We ran r²SCAN on BaSiO<sub>3</sub> (No. 166) ((11-20) plane strained biaxially by +2.4%, remaining dimensions unchanged) and found that its mean distance to the nearest neighbour is 2.025 Å, its shortest distance from Si to its first shell of neighbours is 1.804 Å and its longest distance from Si to its first shell of neighbours is 1.926 Å.
When AlB2-type ScZn<sub>2</sub> ((0001) plane strained biaxially by -3%, remaining dimensions unchanged) is calculated with r²SCAN, the mean distance to the nearest neighbour is 2.572 Å, the shortest distance from Zn to its first shell of neighbours is 2.412 Å and the longest distance from Zn to its first shell of neighbours is 2.412 Å.